With r²SCAN+rVV10, we obtain for orthorhombic CdGa2Cl4 [Pbam, no. 55] an electron effective mass for density of states calculations of 1.7 m_0, a Nc at 300 K of 5.5e+19 per cm³, an E_CB2 − E_CB1 of 0.00 eV, a hole eff. mass of 1.3 m_0, a m*_DOS,h of 2.0 m_0 and an effective density of states in the valence band at 300 K of 7.1e+19 per cm³. With DFT-r2SCAN, we obtain for monoclinic Rb2BaMgF6 [P21/c, no. 14] an electron effective mass for density of states calculations of 0.49 m_0, a Nc at 300 K of 8.7e+18 per cm³, an E_CB2 − E_CB1 of 1.31 eV, a hole eff. mass of 44 m_0, a m*_DOS,h of 37 m_0 and an effective density of states in the valence band at 300 K of 5.7e+21 per cm³. Calculations on monoclinic KAgY2Br8 [P2/m, no. 10] with r²SCAN+rVV10 yield an electron effective mass for density of states calculations of 4.9 m_0, a Nc at 300 K of 2.7e+20 per cm³, an E_CB2 − E_CB1 of 0.50 eV, a hole eff. mass of 2.6 m_0, a m*_DOS,h of 5.2 m_0 and an effective density of states in the valence band at 300 K of 3e+20 per cm³. Calculations on Li2CeO3 [Cmmm] with DFT-r2SCAN yield an electron effective mass for density of states calculations of 26 m_0, a Nc at 300 K of 3.3e+21 per cm³, an E_CB2 − E_CB1 of 0.07 eV, a hole eff. mass of 1.1 m_0, a m*_DOS,h of 3.4 m_0 and an effective density of states in the valence band at 300 K of 1.5e+20 per cm³. Calculations on Ho3PON4 [I4/mcm] with DFT-r2SCAN yield an electron effective mass for density of states calculations of 0.96 m_0, a Nc at 300 K of 2.4e+19 per cm³, an E_CB2 − E_CB1 of 0.84 eV, a hole eff. mass of 0.81 m_0, a m*_DOS,h of 1.7 m_0 and an effective density of states in the valence band at 300 K of 5.5e+19 per cm³. Calculations on trigonal Bi4CdSe7 [P-3m1, no. 164] with r²SCAN+rVV10 yield an electron effective mass for density of states calculations of 0.21 m_0, a Nc at 300 K of 2.4e+18 per cm³, an E_CB2 − E_CB1 of 0.04 eV, a hole eff. mass of 0.53 m_0, a m*_DOS,h of 0.48 m_0 and an effective density of states in the valence band at 300 K of 8.3e+18 per cm³. With r²SCAN+rVV10, we obtain for trigonal PbYInCl6 [P-31c, no. 163] an electron effective mass for density of states calculations of 1.6 m_0, a Nc at 300 K of 5.2e+19 per cm³, an E_CB2 − E_CB1 of 0.03 eV, a hole eff. mass of 2.5 m_0, a m*_DOS,h of 4.3 m_0 and an effective density of states in the valence band at 300 K of 2.2e+20 per cm³. Calculations on monoclinic SrCuInS3 [P21/m, no. 11] with DFT-r2SCAN yield an electron effective mass for density of states calculations of 0.30 m_0, a Nc at 300 K of 4e+18 per cm³, an E_CB2 − E_CB1 of 0.33 eV, a hole eff. mass of 1.4 m_0, a m*_DOS,h of 4.8 m_0 and an effective density of states in the valence band at 300 K of 2.6e+20 per cm³. With r²SCAN+rVV10, we obtain for CsK3ZnBi2 [P63/mmc] an electron effective mass for density of states calculations of 0.18 m_0, a Nc at 300 K of 1.9e+18 per cm³, an E_CB2 − E_CB1 of 0.87 eV, a hole eff. mass of 1.6 m_0, a m*_DOS,h of 5.3 m_0 and an effective density of states in the valence band at 300 K of 3.1e+20 per cm³. Calculations on monoclinic Sr2CuRuO6 [C2/m, no. 12] with DFT-r2SCAN yield an electron effective mass for density of states calculations of 9.0 m_0, a Nc at 300 K of 6.8e+20 per cm³, an energy separation to the next conduction band of the same spin of 0.10 eV, a hole eff. mass of 2.7 m_0, a m*_DOS,h of 7.3 m_0 and an effective density of states in the valence band at 300 K of 4.9e+20 per cm³. Calculations on monoclinic AmI2·2H2O [C2/c, no. 15] with DFT-r2SCAN yield an electron effective mass for density of states calculations of 0.17 m_0, a Nc at 300 K of 1.8e+18 per cm³, an energy separation to the next conduction band of the same spin of 0.68 eV, a separation between the spin-up and spin-down conduction band minima of 0.40 eV, a m*_DOS,h of 22 m_0 and an effective density of states in the valence band at 300 K of 2.6e+21 per cm³. Calculations on orthorhombic SnVF4 [Cmmm, no. 65] with r²SCAN+U yield an electron effective mass for density of states calculations of 1.2 m_0, a Nc at 300 K of 3.2e+19 per cm³, an energy separation to the next conduction band of the same spin of 1.84 eV, a separation between the spin-up and spin-down conduction band minima of 0.03 eV, a hole eff. mass of 4.7 m_0 and a m*_DOS,h of 6.4 m_0.